LiRh3 (space group Imm2); TASK (remark: not checked against measurements); a-axis ρ₀λ figure of merit in the constant-mean-free-path approximation: 4.62 ×10⁻¹⁶ Ω m²; ρ₀λ product along b (constant mean free path approximation): 9.96 ×10⁻¹⁶ Ω m²; ρ₀λ product along c (constant mean free path approximation): 6.73 ×10⁻¹⁶ Ω m²; directionally averaged resistivity–mean free path product, constant-λ approximation: 6.45 ×10⁻¹⁶ Ω m²
ScPtGa (space group Pnma); HSE06 hybrid DFT (remark: not checked against measurements); a-axis ρ₀λ figure of merit in the constant-mean-free-path approximation: 9.86 ×10⁻¹⁶ Ω m²; ρ₀λ product along b (constant mean free path approximation): 14.4 ×10⁻¹⁶ Ω m²; ρ₀λ product along c (constant mean free path approximation): 22.3 ×10⁻¹⁶ Ω m²; directionally averaged resistivity–mean free path product, constant-λ approximation: 13.9 ×10⁻¹⁶ Ω m²
Sc₃OsC₄ (space group Immm); RPBE (remark: not checked against measurements; the phonons aren't converged; the lattice has imaginary phonons at 295 K in one or more functionals); a-axis ρ₀λ figure of merit in the constant-mean-free-path approximation: 28.9 ×10⁻¹⁶ Ω m²; ρ₀λ product along b (constant mean free path approximation): 8.73 ×10⁻¹⁶ Ω m²; ρ₀λ product along c (constant mean free path approximation): 50.1 ×10⁻¹⁶ Ω m²; directionally averaged resistivity–mean free path product, constant-λ approximation: 17.7 ×10⁻¹⁶ Ω m²